DFT results

Within r2SCAN ΔSCF on r2SCAN+rVV10 geometries, a Mg atom (in C5H5Mg; bonded to 5 C, and to 2 O of the surface) of the adsorbed product of the step O-H* + MgCp2 → O-Mg(C5H5)* + CpH on surface-hydroxylated bixbyite-structured In2O3(111) bearing 3.4 bridge-bonded OH per nm² (adsorption density 0.56 nm⁻²) (remark: its lab check passed, but had no case like this; its calibration, in a metal, may not carry over; the product may have lower forms) is found to have a Mg 2p3/2 BE (vs. E_vac of the adsorbate-free surface, one-point calibration to experiment) of 54.61 eV.
Within PBEsol ΔSCF on r2SCAN+rVV10 geometries, a Mg atom (in C5H5Mg; bonded to 5 C, and to 3 Pd of the surface) of reacted MgCp2 (split into C5H5Mg (on Pd) and C5H5 (on Pd)) on uncovered (111) face of palladium (adsorption density 0.95 nm⁻²) (remark: its lab check passed, but had no case like this; its calibration, in a metal, may not carry over; other products may be lower) is found to have an EB(Mg 2p3/2) (EF = 0, calibrated to one experimental line) of 49.24 eV.
Within PBEsol ΔSCF on r2SCAN+rVV10 geometries, a Mg atom (in C5H5MgO3; bonded to C, and to 4 O of the surface) of the adsorbed product of the step O-Mg(C5H5)* + O3 → O-Mg(C5H5O3)* (earlier: MgCp2 binds at O-H and loses Cp as CpH) on α-cristobalite SiO2(101) with 4.9 single silanols per nm² (coverage 0.61 per nm²) (remark: its lab check passed, but had no case like this; its calibration, in a metal, may not carry over; the product may have lower forms) is found to have a Mg 2p3/2 BE (vs. E_vac of the adsorbate-free surface, one-point calibration to experiment) of 55.72 eV.